{"compound": "ordered Hf0.5Ti0.5Ta2NbC4", "space_group": "P-1, triclinic", "method": "GGA-PBEsol", "formation energy per atom [eV atom⁻¹]": -0.77}
{"compound": "ordered LiAl0.75Ga0.25O2", "space_group": "C2, monoclinic", "method": "LDA", "remark": "doubtful: it includes the strain energy of another functional's geometry", "formation energy per atom [eV atom⁻¹]": -2.78}
{"compound": "zinc cadmium mercury sulfide ZnCd4HgS6", "space_group": "Pm, monoclinic", "method": "MACE-MPA-0+D3(BJ) (machine-learned potential)", "formation energy per atom [eV atom⁻¹]": -0.62}
{"compound": "ordered Sr3Sn0.5Ge0.5O", "space_group": "P4/mmm, tetragonal", "method": "SevenNet-0 (machine-learned potential)", "formation energy per atom [eV atom⁻¹]": -1.49}
{"compound": "CuNiSeS", "space_group": "P3m1, trigonal", "method": "GGA-PBEsol", "formation energy per atom [eV atom⁻¹]": -0.20}
{"compound": "cobalt copper silicide CoCuSi2", "space_group": "Pmn21, orthorhombic", "method": "SevenNet-0 (machine-learned potential)", "remark": "doubtful: it relaxed to a cell whose proportions differ from the given one's by over 8%", "formation energy per atom [eV atom⁻¹]": -0.25}
{"compound": "Li6VBr7Cl", "space_group": "I4mm, tetragonal", "method": "r²SCAN", "formation energy per atom [eV atom⁻¹]": -1.79}
{"compound": "NbW3Se4Te4", "space_group": "Pm, monoclinic", "method": "PBE+D3(BJ)", "formation energy per atom [eV atom⁻¹]": -0.36}
{"compound": "CdHg6Se2Te5", "space_group": "R3m, rhombohedral", "method": "PBE+D3(BJ)", "remark": "doubtful: it includes the strain energy of another functional's geometry", "formation energy per atom [eV atom⁻¹]": -0.11}
{"compound": "zirconium tantalum titanium silicide Zr2TaTiSi8", "space_group": "Cm, monoclinic", "method": "revPBE", "remark": "doubtful: it includes the strain energy of another functional's geometry", "formation energy per atom [eV atom⁻¹]": -0.51}
{"compound": "BiSb3S3Te3", "space_group": "Cm, monoclinic", "system": "two-dimensional structure, 1 ML", "method": "PBE+D3(BJ)", "formation energy per atom [eV atom⁻¹]": -0.10}
{"compound": "GaS", "space_group": "R3m", "system": "sheet, 1 layer", "method": "LDA", "formation energy per atom [eV atom⁻¹]": -0.70}
{"compound": "titanium molybdenum nitride TiMoN2", "space_group": "P-3m1, trigonal", "method": "GGA-PBE", "formation energy per atom [eV atom⁻¹]": -1.04}
{"compound": "SnGeSi6O16", "space_group": "C2", "method": "PBE+D3(BJ)", "remark": "doubtful: it includes the strain energy of another functional's geometry", "formation energy per atom [eV atom⁻¹]": -2.43}
{"compound": "FeOCl", "space_group": "Pmmn, orthorhombic", "method": "rVV10", "remark": "not the ground state", "formation energy per atom [eV atom⁻¹]": -1.09, "lab value": "formation enthalpy -97.65 kcal/mol, or -1.412 eV/atom (298 K)"}
{"compound": "ordered AgSbSe1.75S0.25", "space_group": "R3m, rhombohedral", "method": "BLYP", "remark": "doubtful: it includes the strain energy of another functional's geometry", "formation energy per atom [eV atom⁻¹]": -0.06}
{"compound": "Bi3SbSe3Te3", "space_group": "Pm", "method": "PET-OMAD-S+D3(BJ) (machine-learned potential)", "formation energy per atom [eV atom⁻¹]": -0.26}
{"compound": "ordered W0.5Mo0.5Te2", "space_group": "Pmn21, orthorhombic", "method": "SevenNet-0 (machine-learned potential)", "remark": "doubtful: it includes the strain energy of another functional's geometry", "formation energy per atom [eV atom⁻¹]": -0.24}
{"compound": "Cd3Hg3Be5ZnS12", "space_group": "P31m, trigonal", "method": "r²SCAN", "formation energy per atom [eV atom⁻¹]": -0.71}
{"compound": "yttrium scandium nitride Y2Sc5N7", "space_group": "R-3m, rhombohedral", "method": "PET-OMat-S (machine-learned potential)", "formation energy per atom [eV atom⁻¹]": -1.88}
{"compound": "ordered SnSe0.25S1.75", "space_group": "P3m1, trigonal", "system": "two-dimensional structure, 1 ML", "method": "PBE+D3", "formation energy per atom [eV atom⁻¹]": -0.34}
{"compound": "sodium cobalt gallium oxide Na2CoGaO4", "space_group": "C2/m, monoclinic", "method": "GGA-PBEsol", "formation energy per atom [eV atom⁻¹]": -1.61}
{"compound": "Ge5Si7", "space_group": "Cm", "method": "rVV10", "remark": "doubtful: it includes the strain energy of another functional's geometry", "formation energy per atom [eV atom⁻¹]": 0.03}
{"compound": "ordered PtS1.4Se0.6", "space_group": "P3m1, trigonal", "method": "rev-vdW-DF2", "formation energy per atom [eV atom⁻¹]": -0.44}
{"compound": "WSSe", "space_group": "Cm, monoclinic", "method": "TPSS", "remark": "doubtful: it includes the strain energy of another functional's geometry", "formation energy per atom [eV atom⁻¹]": -0.66}
{"compound": "Li3Ga2AlS6", "space_group": "C2/m", "method": "GGA-PBEsol", "formation energy per atom [eV atom⁻¹]": -1.05}
{"compound": "ordered BiSbSe0.5Te2.5", "space_group": "Cm, monoclinic", "system": "two-dimensional structure, 1 ML", "method": "SevenNet-l3i5+D3(BJ) (machine-learned potential)", "formation energy per atom [eV atom⁻¹]": -0.14}
{"compound": "InGaAsBi", "space_group": "R3m, rhombohedral", "method": "GGA-PBEsol", "formation energy per atom [eV atom⁻¹]": -0.07}
{"compound": "In2GaAl4PAs6", "space_group": "Cm, monoclinic", "method": "r²SCAN", "remark": "doubtful: it includes the strain energy of another functional's geometry", "formation energy per atom [eV atom⁻¹]": -0.53}
{"compound": "In3As2Sb", "space_group": "I-4m2, tetragonal", "method": "LDA", "remark": "doubtful: it includes the strain energy of another functional's geometry", "formation energy per atom [eV atom⁻¹]": -0.15}
{"compound": "Ti2TaCo6Al3", "space_group": "Pmm2", "method": "MACE-MPA-0 (machine-learned potential)", "formation energy per atom [eV atom⁻¹]": -0.35}
{"compound": "Ga2AlSb3", "space_group": "Imm2", "method": "TPSS", "remark": "doubtful: it includes the strain energy of another functional's geometry", "formation energy per atom [eV atom⁻¹]": -0.13}